Q: What does PET-OMat-S (machine-learned potential) give for W replacing vanadium (site 1 of 3) in V$_{3}$Ta$_{2}$TiC$_{3}$ (space group P3m1) (sublattice concentration 1/12)?
A: The substitution energy is 0.3 eV.

Q: What does DFT (PBEsol) give for Al$_{2}$Ga$_{3}$As$_{5}$(1 0 0) (space group I-4m2) (slab thickness = 6.0 Å)?
A: The E$_{vac}$ − E$_{CBM}$ is 5.0 eV.

Task: estimate the PET-OMAD-S (machine-learned potential) result for CdBe2SeS2 (space group Cc).
Answer: enthalpy of formation -0.8 eV/atom

Q: What does HSE12 give for Rh3Sn (space group Fmmm)?
A: The bulk modulus B is 237 GPa.

Q: What does DFT (PBEsol) give for the (010) surface of IrB (space group Pnma) (7.7 Å film)?
A: The density of states N(E) averaged over approximately E$_{F}$ ± 0.4 eV is 0.300 states/eV per atom.

Task: estimate the r2SCAN+rVV10 result for PdRh$_{2}$Ti$_{3}$ (space group P4/mmm).
Answer: enthalpy of formation -0.7 eV/atom

Task: estimate the DFT (PBEsol) result for neutral interstitial Ru in RuCaB (space group P4/nmm) (24-atom supercell).
Answer: density of states N(E) averaged over approximately E$_{F}$ ± 0.4 eV 0.611 states/eV per atom

Q: What does BEEF-vdW give for the (10-10) surface of D019 Ti3Sn (space group P63/mmc) (5.1 Å film)?
A: The work function is 4.5 eV.

Q: What does DFT (PBEsol) give for neutral antisite Y on the Fe sublattice in FeYB (space group P4/nmm) (24-atom supercell)?
A: The mean outward displacement of first-shell atoms from the defect site is 0.367 Å and the largest displacement of a host atom is 0.379 Å.

Q: What does r2SCAN+SOC give for Sn replacing In in InTi$_{2}$N (space group P6$_{3}$/mmc) (sublattice concentration 1/8)?
A: The density of states N(E) averaged over approximately E$_{F}$ ± 0.4 eV is 0.518 states/eV per atom.

Q: What does r2SCAN meta-GGA give for a neutral W vacancy (site 1 of 2) in Ir$_{3}$Ru$_{3}$W$_{2}$ (space group Pm) (32-atom supercell)?
A: The mean outward displacement of first-shell atoms from the defect site is -0.018 Å and the largest displacement of a host atom is 0.081 Å.

Q: What does DFT (PBEsol) give for Pt2Ni5 (space group I4/mmm)?
A: The transverse wave speed c$_{T}$ in a polycrystalline solid is 2.591 km s⁻¹ and the θ$_{D}$ from elastic constants is 379.2 K.

Task: estimate the HSE06 hybrid DFT result for a (10-10)-oriented surface of kotulskite (palladium monotelluride) (slab thickness = 3.6 Å).
Answer: work function 4.9 eV

Q: What does PET-OMat-S (machine-learned potential) give for Zn replacing Ti in perovskite AlTi$_{3}$C (sublattice concentration 1/24)?
A: The substitution energy is 2.0 eV.

Q: What does vdW-DF2 give for Rb substituting for Ba in BaGd2PdO5 (space group P4/mbm) (1 in 4)?
A: The net μ$_{spin}$ per cell is 55 μ_B and the maximum atom-resolved spin moment is 6.740 μ_B.

Task: estimate the r2SCAN meta-GGA result for GaZr$_{2}$(10-10) (space group P6$_{3}$/mmc) (slab thickness = 12.5 Å).
Answer: surface formation energy 2.0 J/m^2